{"compound": "bare Co(0001) following chlorine adsorption, 4.8 × 10¹⁴ cm⁻² Cl added", "system": "periodic surface cell, 0.63 nm² in area", "method": "r2SCAN+rVV10", "remark": "from a provisional projection", "avg. ICOHP (Co–Co back bonds, intact), before modification, surface Co binding 1 added Cl [eV]": -1.26, "post-modification mean ICOHP of surviving Co-Co back bonds at surface Co bonded to 1 added Cl [eV]": -1.19}
{"compound": "initially bare CoSi2(111), ending in a Si-Co-Si trilayer, after adsorbing 12.8 N per nm²", "system": "1.10 nm² cell", "method": "r2SCAN+rVV10", "remark": "a rebuilt layer, which a real surface needn't reach; from a provisional projection", "initial-state average ICOHP of the back bonds to Co left unbroken, for surface Si that gains 3 added N neighbors [eV]": -2.23, "back-bond strength as mean ICOHP after modification, intact Si–Co bonds of surface Si bonded to 3 added N [eV]": -2.74}